First-principles data

- Ag2 Mg1 in Cmcm: LAK (remark: doubtful: it includes the strain energy of another functional's geometry) relative energy E_rel (reference: C2/m structure) -20.58 meV/atom
- ilmenite-type ZnTiO3 in R-3: LAK (remark: doubtful: it includes the strain energy of another functional's geometry) relative energy E_rel (reference: C2/m structure) -94.33 meV/atom
- Mg1 O2 Zn1 in P3m1: WC (remark: doubtful: it includes the strain energy of another functional's geometry) relative energy E_rel (reference: C2/m structure) 4.31 meV/atom
- O2 Zr1 in Pnma: LDA (remark: doubtful: it includes the strain energy of another functional's geometry) relative energy E_rel (reference: C2/m structure) 156.4 meV/atom
- CaIrO3-type Ga2O3 in Cmcm: PBE+D4 (remark: doubtful: it includes the strain energy of another functional's geometry) relative energy E_rel (reference: C2/m structure) 247.8 meV/atom
- In1 Lu1 O3 in Pnma: AM05 (remark: doubtful: it includes the strain energy of another functional's geometry) relative energy E_rel (reference: C2/m structure) 0.15 meV/atom
- diamond cubic Si in Fd-3m: optB86b-vdW relative energy E_rel (reference: C2/m structure) -82.91 meV/atom
- NbO2 in I41/amd: AM05 (remark: doubtful: it includes the strain energy of another functional's geometry) relative energy E_rel (reference: C2/m structure) -2.09 meV/atom
- Bi1 I1 in Fm-3m: LDA (VWN) (remark: doubtful: it includes the strain energy of another functional's geometry) relative energy E_rel (reference: C2/m structure) 502.9 meV/atom
- In1 Te1 in P-6m2: LDA relative energy E_rel (reference: C2/m structure) -19.10 meV/atom
- Fe1 Ni1 in R-3m: PBEsol (remark: doubtful: it includes the strain energy of another functional's geometry) relative energy E_rel (reference: C2/m structure) 9.73 meV/atom
- In1 Na1 in R-3m: PBEsol (remark: doubtful: it includes the strain energy of another functional's geometry) relative energy E_rel (reference: C2/m structure) 33.56 meV/atom
- rutile (TiO2): PBE (remark: doubtful: it includes the strain energy of another functional's geometry) relative energy E_rel (reference: C2/m structure) 36.00 meV/atom
- N2 Ti1 Zr1 in R-3m: PBEsol (remark: doubtful: it includes the strain energy of another functional's geometry) relative energy E_rel (reference: C2/m structure) -8.91 meV/atom
- B20 CoGe in P213: MACE-MPA-0 (machine-learned potential) relative energy E_rel (reference: C2/m structure) 14.65 meV/atom
- Mg3 O4 Zn1 in P4/mmm: rigid-ion Morse (force field) relative energy E_rel (reference: C2/m structure) 0.81 meV/atom
- Bi1 Se2 in P6_3/mmc: SCAN (remark: doubtful: it includes the strain energy of another functional's geometry) relative energy E_rel (reference: C2/m structure) 270.6 meV/atom
- wolframite-type InVO4 in P2/c: TPSS (remark: doubtful: it includes the strain energy of another functional's geometry) relative energy E_rel (reference: C2/m structure) 16.16 meV/atom
- akimotoite (MgSiO3): PBE (remark: doubtful: it includes the strain energy of another functional's geometry) relative energy E_rel (reference: C2/m structure) -131.4 meV/atom
- AlTaO4 in Cmmm: PBEsol (remark: doubtful: it includes the strain energy of another functional's geometry) relative energy E_rel (reference: C2/m structure) 44.61 meV/atom
- Al2 O3 in R3m: rigid-ion Morse (force field) relative energy E_rel (reference: C2/m structure) 88.31 meV/atom
- C2 Ti1 Zr1 in P4/mmm: PET-OMAD-S (machine-learned potential) relative energy E_rel (reference: C2/m structure) 27.24 meV/atom
- SnSi2 in I4/mmm: PBEsol+SOC (remark: doubtful: it includes the strain energy of another functional's geometry) relative energy E_rel (reference: C2/m structure) 190.5 meV/atom
- Pb2 S1 Se1 in P4/mmm: WC (remark: doubtful: it includes the strain energy of another functional's geometry) relative energy E_rel (reference: C2/m structure) 6.54 meV/atom
- B1 InSe: r2SCAN+D3(BJ) (remark: doubtful: it includes the strain energy of another functional's geometry) relative energy E_rel (reference: C2/m structure) 84.76 meV/atom
- CuAu-ordered GaAlN2: PET-OMat-S+D3(BJ) (machine-learned potential) relative energy E_rel (reference: C2/m structure) -171.6 meV/atom
- Au1 In3 in I4/mmm: PBE (remark: doubtful: it includes the strain energy of another functional's geometry) relative energy E_rel (reference: C2/m structure) 58.41 meV/atom
- Al1 Sn1 in Pm-3m: PBE (remark: doubtful) relative energy E_rel (reference: C2/m structure) 42.89 meV/atom
- ferroelectric LiNbO3 in R3c, started as R3c: SevenNet-0 (machine-learned potential) relative energy E_rel (reference: C2/m structure) -57.11 meV/atom
- zinc-blende SiGe in F-43m: PET-MAD-S 1.6 (machine-learned potential) relative energy E_rel (reference: C2/m structure) 7.01 meV/atom
- Hf1 O4 Zr1 in I4_1/a: LDA (remark: doubtful: it includes the strain energy of another functional's geometry) relative energy E_rel (reference: C2/m structure) -43.81 meV/atom